Calculated properties

Crystal & Symmetry & Theory & Result \\
\hline
InMgBi2O6 & R3 & r2SCAN & average QTAIM charge of Bi 2.03 e; average QTAIM charge of Mg 1.76 e; average QTAIM charge of In 1.93 e; average QTAIM charge of O -1.29 e \\
RuCoCaSi2 & I-4m2 & r2SCAN & volume-specific absorption cross-section σ_abs/V of a small sphere in H₂O (400–700 nm) 17 μm²/μm³; volume-specific absorption cross-section σ_abs/V of a small sphere in H₂O (700–1350 nm) 7.0 μm²/μm³ \\
ZnPd7Sr2P3 & I-4m2 & r2SCAN & color coordinate L* 76; CIELAB a* (+ red, − green) -1; colour coordinate b* 4; chroma C* 4 \\
Ti2VSi6 & C222 & r2SCAN & average volume of titanium atoms by Bader partitioning 9.5 Å^3; average volume of vanadium atoms by Bader partitioning 10.2 Å^3; average volume of silicon atoms by Bader partitioning 15.3 Å^3 \\
SnPdRh2 & P4/mmm & r2SCAN & Rh 4d partial density of states at the Fermi level per eV per Rh atom 1.12; Pd 4d partial density of states at the Fermi level per eV per Pd atom 0.62; Sn 5s partial density of states at the Fermi level per eV per Sn atom 0.16; Sn 5p partial density of states at the Fermi level per eV per Sn atom 0.12 \\
Ir2PdS4 & Pnma & r2SCAN & energy above hull (E_hull) 49 meV atom⁻¹; cohesive energy per atom 4.75 eV atom⁻¹; crystal density 8.49 g/cc; formation energy E_f calculated with spin–orbit coupling (SOC) -0.444 eV atom⁻¹ \\
Sc3Ag2In & P4/mmm & r2SCAN & color coordinate L* 74; CIELAB a* (+ red, − green) 2; colour coordinate b* 6; chroma C* 6 \\
AgGdCaS3 & C2/m & r2SCAN & antiferromagnetic ordering temperature 3.1 K; magnetic transition temperature (MFA) 8.9 K; Curie–Weiss temperature -8.9 K; total magnon bandwidth W_mag 0.66 meV; maximum spin-wave velocity 0.40 km/s \\
Y6GeTe5 & C2/m & r2SCAN+rVV10 & g(EF) 0.45 per eV per atom \\
Zn3RbF9 & P6/mmm & r2SCAN & magnitude of the Zn quadrupole coupling constant 4.59 MHz; frequency of the uppermost Zn NQR line 1.36 MHz \\
AlKH2 & Cmcm & r2SCAN & modulus of rigidity 12.1 GPa; E 30.1 GPa; lateral contraction ratio ν 0.25; crystal density 1.46 g/cc; bulk modulus 18.9 GPa; universal anisotropy index (5G_V/GR + KV/KR − 6) 1.7 \\
IrRh9V2 & P4/mmm & r2SCAN & unscreened plasma energy of the conduction electrons 4.89 eV; lowest bare plasma energy over all polarisations 4.20 eV; lowest plasmon energy ħω_pl 9.31 eV; negative of the ratio of the real to the imaginary part of the permittivity at 633 nm 0.43; solar absorptance αs (opaque) 23 %; luminous transmittance of a 10 nm thick film 7 % \\